Within r2SCAN+rVV10, SbTeI (C2/m) is found to have a mean electron effective mass of 0.29 m_e.